DFT results

Q: What does r2SCAN+rVV10 give for a single molybdenum adatom on molybdenum (110) with zirconium on a quarter of the top-layer lattice sites (remark: the added element's arrangement is assumed)?
A: The adatom–Mo bond length (shortest) at the most stable site is 2.45 Å, the height above the topmost atom of the clean surface at the most stable adsorption site is 1.48 Å, the Bader charge at the lowest-energy site is -0.29 e and the absolute Hirshfeld spin moment of the adatom at its most stable site is 0.00 μ_B.

Task: estimate the DFT (LDA) result for tetragonal (P42/nmc) Hf0.5Zr0.5O2 with La on 6.25% of the cation sites, Ti on 3.12% of the cation sites and compensating vacancies on 1.56% of the O sites (stress-free, one quasi-random Zr15Hf14La2TiO63 cell) (remark: the same calculation in r2SCAN+rVV10 missed its lab check).
Answer: energy difference from the polar Pca2_1 phase, E − E(Pca2_1) -5.3 meV per formula unit

Q: What does r2SCAN on r2SCAN+rVV10 geometries give for the adsorbed product of the step O-Zr(C5H5)(NMe2)2* + O3 → O-Zr(C5H5)(NMe2)(NMeCH2-OOOH)* (earlier: ZrCp(NMe2)3 binds at O-H and loses NMe2 as HNMe2) on (101) surface of α-cristobalite SiO₂ with a single-silanol density of 4.9 nm⁻² (surface concentration Γ = 0.61 nm⁻²) (remark: the product may have lower forms)?
A: The vacuum-level shift upon adsorption (vs. the adsorbate-free surface) is -0.63 eV.

Task: estimate the ωB97X-D3(BJ) result for gaseous NbF⁺ (quartet, cation of: niobium monofluoride).
Answer: ZPE correction 0.038 eV and harmonic vibrational frequency 618 cm⁻¹